First-principles data

Sb3S2 (R-3m), (10-14) surface by r2SCAN+rVV10 -> vacuum work function 4.69 eV
orthorhombic PtLaSr (Pnma, No. 62), H interstitial (H_i) by r2SCAN -> change in total magnetization of the cell upon insertion of one H atom 0.00 Bohr magnetons
SrNiSn4 (Cmcm) by r2SCAN+rVV10 -> mean atomic volume 24.2 Å3/atom
monoclinic V3Ca7N9(111) surface (P2_1/m, No. 11) by r2SCAN -> E_surf 0.98 J/m2
smithsonite (ZnCO3) by r2SCAN -> depth of the hole polaron level 1.18 eV, self-trapping energy of the hole polaron 0.371 eV
tetragonal ordered Mg0.25Hg0.25Zn0.5S (I-42m, No. 121) by HSE06 -> computed band gap 2.69 eV
monoclinic Bi3O4Cl (C2/c, No. 15) by derived from a search for surface states (r2SCAN) -> semilocal Eg(surface)/Eg(bulk) 98 %
RbCuTe3 (P-1) by r2SCAN -> bulk elastic modulus 20 GPa
chalcopyrite GaCuSe2 by HSE06 -> computed band gap 1.39 eV; vs experimental value: band gap = 1.63 eV (chalcopyrite, 298 K)
monoclinic Pd13Ge2 (C2/m, No. 12) by r2SCAN -> G 37 GPa, E 104 GPa
Mg5Te3Se2 (I-4m2) by r2SCAN -> D_calc 3.59 g/cm^3, formation energy ΔEcp relative to the most competing phases 18 meV per atom, cohesive energy Ec 3.25 eV atom⁻¹
tetragonal Zn3CuNi4(201) surface (P4/mmm, No. 123), sites: 1 by RPA, on RPBE's structures (remark: relaxed again to a c axis 7% longer than its try's) -> hydrogen adsorption energy in the random phase approximation -0.69 eV, CO adsorption energy (RPA) -1.39 eV, adsorption energy difference (H minus CO) in the random phase approximation 0.70 eV